Formula; Case; Functional; Remark; G(TS2) − G(separated reactants) for the Ge–O bond-breaking step at 25 °C [kJ/mol]
aqueous cleavage of the Ge-O bond of GeH3-OH by H2O2 (keeping its O-O bond); 3 added explicit waters, c(etchant) = 1 mol/L, along the associative path; PBE0-D3(BJ)/SMD//B3LYP-D4; "this method missed its lab check; no saddle was found, so a constrained structure stands in for it"; 32.5